DFT results

Formula & Space group & System & Functional & Remark & Result \\
\hline
adsorbed F atom on the Cu(111) surface & - & 2.0 F atoms/nm², most stable site & rev-vdW-DF2 & this method missed its lab check on pure metals & adsorption energy (F taken from gaseous HF minus ½ H2, negative if exothermic) -0.29 eV \\
O vacancy with added NH near the interface of amorphous Al2O3 on amorphous InGaZn4O7 & - & 0.2 Å into the amorphous Al2O3 from interface 1 & TASK & one site in one model; shallow levels aren't counted; the passivant doesn't stay bonded at the defect & stable charge with the Fermi level at the VBM of amorphous InGaZn4O7 1 e; stable charge with the Fermi level at the CBM of amorphous InGaZn4O7 0.00 e \\
InGaZnO4 (amorphous) & - & O atom (neighbours Zn at 2.06 Å (which has 4 O), In at 2.08 Å (5 O), In at 2.16 Å (6 O), In at 2.41 Å (6 O)), defect-free, quenched sample 1, 1 eV broadening, energy scale calibrated to ZnO's measured peak & r2SCAN with a full core hole & not checked against measurements; a learned potential made the glass & peak cross-section of the O K-edge absorption (1st of 2 peaks) 1.05 Mb; peak cross-section of the O K-edge absorption (2nd of 2 peaks) 0.77 Mb \\
gas-phase reaction PMe2 → PMe + Me & - & - & ωB97M(2)//PBE0-D3(BJ) & - & bond dissociation enthalpy at 298 K 287.2 kJ/mol \\
polar orthorhombic hafnium dioxide & Pca21, orthorhombic & Si_Hf-O_i associate, in its lowest form at each charge & r2SCAN meta-GGA & not checked against measurements & lowest principal value of the elastic dipole (positive if it expands the crystal) (charge -2, Fermi level at the valence band top) -0.7 eV; middle principal value of the elastic dipole (positive if it expands the crystal) (charge -2, Fermi level at the valence band top) 7.8 eV; highest principal value of the elastic dipole (positive if it expands the crystal) (charge -2, Fermi level at the valence band top) 28.0 eV \\
the gas-phase dissociative ionization e⁻ + AlH(NEtMe) → Al(NEtMe)⁺ + H + 2 e⁻ & - & - & r2SCAN-D4//ωB97X-D3(BJ) & not checked against measurements & thermochemical threshold energy at 0 K 9.60 eV \\
amorphous In-Ga-Zn-O (In:Ga:Zn = 1:2:1) & - & O atom (bonded to 1 In, 1 Ga and 1 Zn; to 1 In, 1 Ga and 2 Zn without the defect; 2.77 Å from the defect) at interstitial H (charge -1; as H on metal; nearest metals Zn at 1.6 Å, Ga at 1.8 Å, In at 3.1 Å, Ga at 3.2 Å and Ga at 3.2 Å) & r2SCAN meta-GGA & not checked against measurements; a learned potential made the glass; usually not the lowest form at this charge; without the cell's charged background, about 0.2 eV higher per unit of positive charge; with the core hole its sign may differ & initial-state O 1s binding-energy shift (relative to its element's mean in the defect-free film) -0.74 eV; initial-state O 1s binding-energy shift (relative to the same atom without the defect) -0.49 eV \\
Ru & Fm-3m & in tension along [111], other stresses relaxed & RPBE & past the first instability in r2SCAN & true tensile stress (at 20% tensile strain) 46.0 GPa; true tensile stress (at 22.5% tensile strain) 45.1 GPa; true tensile stress (at 25% tensile strain) 43.7 GPa \\
SiCl4 adsorbate on 4H-SiC(000-1) with a complete C–H termination layer & - & coverage 1.02 per nm², intact & RPA@PBEsol//r2SCAN+rVV10 & not checked against measurements & adsorption energy (negative if bound) -0.26 eV \\
wurtzite-structure GaN with 33.3% of its cation sites occupied by La & - & (0001) film at -3% biaxial strain, one quasi-random Ga32La16N48 cell & GGA-PBEsol & the same calculation in r2SCAN+rVV10 missed its lab check & optical permittivity perpendicular to c 7.62; optical permittivity along c 7.81 \\
(Zn, Mo) co-doped monoclinic ZrO2 (P21/c) with 3.12% Zn and 3.12% Mo on the cation sites & - & stress-free, one quasi-random Zr30ZnMoO64 cell & r2SCAN+rVV10 & - & mean Born effective charge of Zn 2.66 e; mean Born effective charge of Zr 5.33 e; mean Born effective charge of Mo 6.42 e; mean Born effective charge of O -2.64 e \\
the gas-phase reaction Te(NHtBu)2 → Te(NH2)(NHtBu) + Me2C=CH2 & - & - & transition-state theory on PBE0-D3(BJ) & not checked against measurements & log10 of the high-pressure rate constant in s⁻¹ (200 °C) -14.9; log10 of the high-pressure rate constant in s⁻¹ (300 °C) -9.9; log10 of the high-pressure rate constant in s⁻¹ (400 °C) -6.4 \\